Compound; System; Theory; Remark; Result
substrate-free Hf0.5Zr0.5O2 film 2 cation layers thick, cut parallel to the (111) plane of the monoclinic P21/c crystal; Hf and Zr in alternate planes, with 4 H2O taken up on each face per 49 Å² cell; r2SCAN+rVV10; "the same calculation in HSE06 missed its lab check; sensitive to the arrangement of H; the k-mesh can miss a band edge"; "bulk-referenced ionization potential on the side with the higher vacuum level 6.51 eV; ionisation energy I from bulk E_v at the face with lower E_vac 6.35 eV"
a free-standing (011) film of 8 cation layers cut from polar orthorhombic (Pca21) ZrO2; polar axis c, with 2 × (F⁻ added on the positive face and O replaced by F on the negative face) per 38 Å² cell; HSE06 on r2SCAN+rVV10 geometries; "not checked against measurements; it may have no barrier to the lower form; only metastable; the k-mesh can miss a band edge"; "ionization potential E_vac − E_VBM at the positively polarized surface 6.89 eV; ionization energy of the negative polar surface 6.52 eV; electron affinity χ of the positively poled surface 2.06 eV; electron affinity (negative polarization face) 1.70 eV; theoretical band-gap energy (counting any surface states) 4.83 eV"
a free-standing (101) film of 5 cation layers cut from tetragonal (P42/nmc) HfO2; indexed on a 3.6 × 3.6 × 5.2 Å cell, with 1 HCl taken up on each face per 45 Å² cell; one-shot HSE06 on r2SCAN+rVV10 orbitals and geometries; "not checked against measurements; sensitive to the arrangement of H; the k-mesh can miss a band edge"; "VBM depth below the mean vacuum level of the two faces 8.37 eV; average electron affinity (EA) of the top and bottom surfaces 2.41 eV; theoretical band-gap energy (counting any surface states) 5.96 eV"
free-standing α-Al2O3(0001) thin film (corundum, R-3c, 8 cation layers); indexed on a 4.8 × 4.8 × 13.0 Å cell, with 1 HF taken up on each face per 20 Å² cell; r2SCAN+rVV10; "the same calculation in HSE06 missed its lab check; sensitive to the arrangement of H; the k-mesh can miss a band edge"; ionization energy from the bulk VBM averaged over both surfaces 9.75 eV
self-supporting (100)-cut sheet of tetragonal anatase (I41/amd) TiO2 made up of 3 layers of cations; bare; one-shot HSE06 on r2SCAN+rVV10 orbitals and geometries; "not checked against measurements; it may have no barrier to the lower form; only metastable; the k-mesh can miss a band edge"; VBM depth below the mean vacuum level of the two faces 7.97 eV
free-standing (0001) film of 4 cation layers cut from hexagonal (P-3m1) La2O3; indexed on a 3.9 × 3.9 × 6.1 Å cell, at +2% biaxial strain, bare; one-shot HSE06 on r2SCAN+rVV10 orbitals and geometries; "not checked against measurements; the k-mesh can miss a band edge"; "VBM depth below the mean vacuum level of the two faces 6.17 eV; average electron affinity (EA) of the top and bottom surfaces 1.04 eV; theoretical band-gap energy (counting any surface states) 5.13 eV"
a free-standing (100) film of 6 cation layers cut from β (C2/m) Ga2O3; indexed on a 12.2 × 3.0 × 5.8 Å cell, 2×1 cell, with 2 × (O replaced by 2 F) on each face per 35 Å² cell; one-shot HSE06 on r2SCAN+rVV10 orbitals and geometries; "this method missed its lab check; the k-mesh can miss a band edge"; ionization energy from the bulk VBM averaged over both surfaces 10.21 eV
a free-standing (-111) film of 6 cation layers cut from monoclinic (P21/c) HfO2; bare, doped with 1 Mg for Hf and 1 O vacancy per 44 Å² cell, dopants in the middle layers; one-shot HSE06 on r2SCAN+rVV10 orbitals and geometries; "not checked against measurements; the k-mesh can miss a band edge"; "IP (surface with the higher vacuum level) 7.60 eV; lower of the two faces' vacuum levels minus the valence band edge energy 7.39 eV; E_EA on the high-vacuum-level side of the film 2.86 eV; depth of the conduction band minimum below the lower of the two surface vacuum levels 2.66 eV; theoretical band-gap energy (counting any surface states) 4.73 eV"